First-principles data

At the r2SCAN level, the substitutional In-Pt pair (both on Cu sites) in Cu (#225) (108-site supercell, 4.41 Å apart, on lattice sites 4.37 Å apart, sharing 2 host neighbours) shows a change in the relaxation volume on pairing of 0.1 Å³, a largest displacement of a host atom of 0.10 Å, a Bader charge of In of 0.43 e, a shortest In-Cu distance of 2.60 Å, a displacement of In off the lattice site of 0.02 Å and a Bader charge of Pt of -0.74 e.